First-principles data

- Ag$_{3}$BiTe$_{4}$ (P2/m): r2SCAN+rVV10 formation enthalpy -0.06 eV atom⁻¹